[r²SCAN+rVV10] CsRbUSe3 in C2/c: avg. Bader vol. (Cs) = 42.8 Å3, avg. Bader vol. (Rb) = 30.1 Å3, avg. Bader vol. (U) = 24.5 Å3, avg. Bader vol. (Se) = 44.7 Å3
[DFT-r2SCAN] orthorhombic InNi2Nd in #51: avg. Bader vol. (Nd) = 20.4 Å3, avg. Bader vol. (Ni) = 14.3 Å3, avg. Bader vol. (In) = 25.5 Å3
[r²SCAN+rVV10] monoclinic ThI2Cl2 in #12: in-plane effective electron mass m*e,∥ = 5.7 m_0, conduction-band density-of-states effective mass = 5.1 m_0, effective density of states in the conduction band at room temperature = 2.9e+20 cm⁻³, energy separation to the next conduction band = 0.17 eV, effective mass of holes = 2.3 m_0, in-plane effective mass of holes = 1.9 m_0
[r²SCAN+rVV10] triclinic C5H4N2O3S2 in #2: Bader partial charge averaged over C sites = 0.74 e, Bader partial charge averaged over H sites = 0.51 e, Bader partial charge averaged over O sites = -1.23 e, Bader partial charge averaged over N sites = -1.33 e, Bader partial charge averaged over S sites = 0.31 e